DFT results

1. CsCaSb (space group P4/nmm): r2SCAN meta-GGA high-frequency dielectric constant ε_∞ (r2SCAN) 5.56